DFT results

## O_i in amorphous InGaZnO4, at a site where it rests at charge 0 as a peroxide ion, with O bonded to Ga at 2.05 Å, and O bonded to In at 2.15 Å, In at 2.21 Å, In at 2.65 Å
DD-PBE0 results
remark: a learned potential made the glass; not checked against measurements, and a related check on crystals missed; a single hole may be bound too weakly; one site in one model
transition level below conduction band (0/-1): 0.85 eV
transition level below conduction band (-1/-2): 1.47 eV
transition level above valence band (0/-1): 2.58 eV
transition level above valence band (-1/-2): 1.96 eV